BeMgSi2P4 [I-4], C on the P site (C_P)
functional: DD-RSH-CAM
remark: further charges may be stable
(+/0) thermodynamic transition level above the valence band edge: 0.10 eV
donor ionization energy (+/0): 1.99 eV
acceptor ionization energy (0/−): 0.37 eV
(0/−) thermodynamic transition level below the conduction band edge: 1.72 eV

low quartz (silicon(IV) oxide), Zr-H pair (Zr_Si–H_i)
functional: PBE0
(+/−) thermodynamic transition level above the valence band edge: 5.31 eV

RbZn2HP2O8 [P-1], F on the O site (F_O), on the 2i (0.43, 0.7, 0.55) site
functional: r²SCAN with HSE06 band edges
(+/−) thermodynamic transition level above the valence band edge: 3.53 eV
(+/−) thermodynamic transition level below the conduction band edge: 2.43 eV

potassium tetrabromoindate [Pnna], Sn on the In site (Sn_In)
functional: DFT-HSE06
(+/0) thermodynamic transition level above the valence band edge: 2.40 eV
donor ionization energy (+/0): 1.70 eV
acceptor ionization energy (0/−): 2.62 eV
(0/−) thermodynamic transition level below the conduction band edge: 1.48 eV

La2Zn2O5 [Pnma], interstitial O
functional: r²SCAN with HSE06 band edges
remark: further charges may be stable
acceptor ionization energy (0/−): 0.19 eV
(0/−) thermodynamic transition level below the conduction band edge: 3.20 eV
(−/2−) thermodynamic transition level above the valence band edge: 0.21 eV
(−/2−) thermodynamic transition level below the conduction band edge: 3.18 eV

tetragonal lead(II) titanate, native Ti interstitial (Ti_i)
functional: DFT-HSE06
(4+/3+) thermodynamic transition level above the valence band edge: 1.55 eV
(4+/3+) thermodynamic transition level below the conduction band edge: 1.57 eV

IrRhHf2As2 [Pm], Si on the As site (Si_As), Wyckoff position 1b at (0.62, 0.5, 0.38)
functional: DFT-HSE06
acceptor ionization energy (0/−): 0.01 eV
(0/−) thermodynamic transition level below the conduction band edge: 0.55 eV

Ba2ZrTiO6 [Fm-3m], Ba vacancy
functional: r²SCAN with HSE06 band edges
(2+/+) thermodynamic transition level above the valence band edge: 0.44 eV
(2+/+) thermodynamic transition level below the conduction band edge: 3.43 eV

bixbyite diindium trioxide [Ia-3], Hf-Mg pair (Hf_In–Mg_In)
functional: PBE0
(+/0) thermodynamic transition level above the valence band edge: 0.79 eV

ordered Mg0.75Zn0.25O [Pmmm], vacant Mg site (Vac_Mg), on the 1a site, fractional coordinates 0, 0, 0
functional: r²SCAN with HSE06 band edges
remark: further charges may be stable
(−/2−) thermodynamic transition level above the valence band edge: 1.02 eV
(−/2−) thermodynamic transition level below the conduction band edge: 3.86 eV

La2O4 [C2/m], Cl on the O site (Cl_O), on the 4i (0.43, 0, 0.57) site
functional: DFT-HSE06
(+/−) thermodynamic transition level above the valence band edge: 1.86 eV
(+/−) thermodynamic transition level below the conduction band edge: 3.42 eV

MgBa2B6O12 [R-3], vacant B site (Vac_B)
functional: DFT-HSE06
(+/0) thermodynamic transition level above the valence band edge: 2.39 eV
donor ionization energy (+/0): 4.80 eV
acceptor ionization energy (0/−): 2.62 eV
(0/−) thermodynamic transition level below the conduction band edge: 4.57 eV
(−/2−) thermodynamic transition level above the valence band edge: 3.54 eV
(−/2−) thermodynamic transition level below the conduction band edge: 3.65 eV